When a neutral Ga-on-Pd antisite in CaRuPd2Ga4 (R-3m) (32-atom cell) is calculated with DFT-r2SCAN, the mean outward shift of the defect site's first shell of neighbours is -0.081 Å and the largest shift of a host atom is 0.299 Å.
When the (11-20) facet of hexagonal Ga₂Cu₂ZrY (P-6m2, no. 187) (6.4 Å thick film) is calculated with DFT-r2SCAN, the density of states within about 0.2 eV of the Fermi level is 0.855 states/eV per atom.
When monoclinic Sc₄N₂O₃ (C2/m, no. 12) is calculated with DFT-HSE06, the volume is 12 Å³/atom.
When the (101) facet of tetragonal SnAu₂ (I4/mmm, no. 139) (13.6 Å thick film) is calculated with WC (remark: doubtful: it includes the strain energy of another functional's geometry), the surface energy is 0.7 J/m2.
When Ge substituting for Si in LaAuZn2Si (C2) (1 in 5) is calculated with DFT-PBEsol, the substitution energy is 0.0 eV.
When the (110) facet of tetragonal FeSc₂Mg (P4/mmm, no. 123) (4.4 Å thick film) is calculated with DFT-r2SCAN, the mean distance to the nearest neighbour is 2.591 Å, the distance between the film's outermost nuclei is 2.535 Å and the shortest distance between two atoms is 2.460 Å.
We ran PET-OMAD-S (machine-learned potential) on the (010) surface of LaRu2B2 (Fddd) (4.5 Å film) and found that its surface energy is 1.7 J/m2.
We ran rev-vdW-DF2 on the (11-20) surface of LaAu2AgAl2 (P-3m1) (11.0 Å film) and found that its computed band gap is 0.0 eV.
We ran DFT-HSE06 on tetragonal NbWSi₂P₂ (P4mm, no. 99) and found that its computed band gap is 0.0 eV.
When CsRbBr2F2 (I4mm) is calculated with DFT-HSE06, the computed smallest direct gap is 3.886 eV.
When Pb substituting for Mn in rock-salt MnN (Fm-3m) (1 in 16) is calculated with SCAN+rVV10 (remark: not the ground state), the density of states within about 0.4 eV of the Fermi level is 0.386 states/eV per atom, the spin polarisation near the Fermi level is 35.88 % and the largest spin moment on one atom is 3.731 μB.
We ran DFT-HSE06 on a slab cut parallel to the (110) plane of InPd₂Zr (thickness t ≈ 7 Å) and found that its work function is 4.2 eV.